compound	system	theory	remark	O 1s binding energy shift without final-state effects, relative to the O average in the defect-free film [eV]	O 1s binding energy shift in the initial-state approximation, relative to the same atom without the defect [eV]
a-InGaZnO₄ cooled at a rate of 270 × 10¹² K/s	O atom (bonded to 2 In, 1 Ga and 1 Zn; 3.92 Å from the defect) at an O vacancy holding one H (charge +1; as H on metal; the missing O was bonded to 1 In and 2 Zn; nearest metals Zn at 1.8 Å, In at 2.2 Å, Zn at 2.3 Å, In at 2.8 Å and Ga at 3.1 Å)	DFT (r2SCAN)	not checked against measurements; a learned potential made the glass; includes a lasting rearrangement of the glass; without the cell's charged background, about 0.2 eV higher per unit of positive charge; with the core hole its sign may differ	-0.01	-0.06